r²SCAN gives Nb2Ni3Cu in No. 194 an imaginary part of the interband dielectric function at 3 eV of 18 and an imaginary part of the interband dielectric function at 5 eV of 8.4.
r2SCAN+SOC gives Ba5HfN4F2 in No. 38 an energy separation of the spin-split valence bands of 6 meV and a spin splitting of the conduction band of 0.00 meV.
r²SCAN predicts that Ho8CoGa3 in No. 186 has a plasma frequency of 0.21 eV and an RMS Fermi velocity of 1.73 ×10⁵ m/s.
r²SCAN predicts that ZrFe2Al5 in No. 67 has a volume of 15 Å^3/atom.
r2SCAN shifted to the HSE06 gap predicts that KNa2CuO2 in No. 107 has an ordinary index no at 589 nm (E ⊥ c) of 1.77 and an index of refraction for c-polarized light (589 nm) of 1.82.
r²SCAN gives Ba2Ir3AgSn4 in No. 115 an imaginary part of the interband dielectric function at 0.5 eV of 84, an imaginary part of the interband dielectric function at 0.75 eV of 48, an imaginary part of the interband dielectric function at 1 eV of 31, an imaginary part of the interband dielectric function at 1.25 eV of 25, an imaginary part of the interband dielectric function at 1.5 eV of 17 and an imaginary part of the interband dielectric function at 2 eV of 12.
r2SCAN+rVV10 predicts that Ag2HgSeCl2 in No. 36 has an average Ag Bader charge of 0.53 e, an average Hg Bader charge of 0.50 e, an average Se Bader charge of -0.32 e and an average Cl Bader charge of -0.62 e.
HSE06 predicts that SnP2Se3S3 in No. 146 has a theoretical bandgap energy of 1.5 eV.
r2SCAN+rVV10 gives La3ScSb5 in No. 193 a per-atom electron population of the occupied La(5d) states of 2.1, a per-atom electron population of the occupied La(4f) states of 0.2, a band center ε_4f − EF of occupied La states of -1.23 eV, a per-atom electron population of the occupied Sc(3d) states of 1.9, a band center ε_3d − EF of occupied Sc states of -1.86 eV and a per-atom electron population of the occupied Sb(5s) states of 1.6.
r2SCAN+rVV10 predicts that TeF4 in No. 15 has an E_above_hull of 53 meV/atom, an atomization energy per atom of 3.43 eV atom⁻¹, a mass density of 4.29 g/cc and a heat of formation with spin-orbit effects included of -2.205 eV atom⁻¹. As measured, TeF4 (P212121) has a formation enthalpy of -1032.2 kJ/mol (298 K). As measured, TeF4 (orthorhombic, P212121) has a density of 4.21 g/cm³ (single crystal, from lattice constants, X-ray diffraction).
r2SCAN+rVV10 gives patronite VS4 in No. 15 a C46 of -3.3 GPa.
r²SCAN gives TlY2PuO8 in Cmmm a volume of 15 Å^3/atom.
r²SCAN predicts that Ti2PdCu in No. 123 has a reflectivity for light of wavelength 450 nm of 47 %, a reflectivity for light of wavelength 550 nm of 48 %, a reflectivity for light of wavelength 633 nm of 53 % and a reflectivity for light of wavelength 650 nm of 56 %.
r²SCAN gives Pd2InAl in P21 a plasma frequency of 4.73 eV, an RMS Fermi velocity of 6.89 ×10⁵ m/s, a resistivity–mean free path product (ρλ) of 16.0 ×10⁻¹⁶ Ω m², a lowest Drude plasma frequency of 4.63 eV, a max. plasma freq. of 4.78 eV and an electrical resistivity times electron mean free path (ρ·λ) for transport along the best axis of 15.7 ×10⁻¹⁶ Ω m².
r²SCAN gives Pd3Pt4In in No. 12 an average volume of palladium atoms by Bader partitioning of 14.5 Å^3, an average volume of platinum atoms by Bader partitioning of 17.1 Å^3 and an average volume of indium atoms by Bader partitioning of 13.0 Å^3.
r2SCAN+rVV10 predicts that CsIn4Br5 in I4/mmm has a basal-plane hole effective mass of 0.42 m₀ and an effective mass of holes in the c direction of 34 m₀.